First-principles data

| Crystal | Space group | System | Method | Result |
|---|---|---|---|---|
| Mg2Zn4Se5Te | Cm | +2% biaxial (100) strain at constant perpendicular cell length | HSE06 | calculated smallest direct gap 1.970 eV; energy relative to the unstrained cell 7.291 meV/atom; mean in-plane stress, positive in tension 2.381 GPa |
| YRh2InGe | P4/nmm | - | LDA (VWN) | density of states within about 0.2 eV of the Fermi level 0.571 states/eV per atom |
| LaScO3 | P3m1 | - | SevenNet-0 (machine-learned potential) | elastic constant C11 148.1 GPa; elastic constant C12 146.8 GPa; elastic constant C13 52.14 GPa; elastic constant C33 95.99 GPa; elastic constant C44 42.13 GPa |
| Sc3Pt2Ga | Immm | - | PBEsol | energy of formation -1.04 eV/atom |
| MgAg2SnS4 | I222 | - | PET-OMAD-S (machine-learned potential) | shear modulus (Hill average) 14.16 GPa; Young's modulus (Hill average) 36.64 GPa; Poisson's ratio (Hill average) 0.294; longitudinal speed of sound in a polycrystal 3.245 km/s; transverse speed of sound in a polycrystal 1.753 km/s; elastic Debye temperature 208.1 K |
| MgPb2SnS4 | C2/m | - | PET-OMat-S (machine-learned potential) | shear modulus (Hill average) 27.63 GPa; Young's modulus (Hill average) 70.53 GPa; Poisson's ratio (Hill average) 0.276; longitudinal speed of sound in a polycrystal 3.906 km/s; transverse speed of sound in a polycrystal 2.172 km/s; elastic Debye temperature 248.6 K |
| TiFeB2 | P21/c | - | PBEsol | calculated band gap 0.00 eV |
| La2Ag3Al | Fmmm | - | MS-PBEl | density of states within about 0.4 eV of the Fermi level 0.772 states/eV per atom |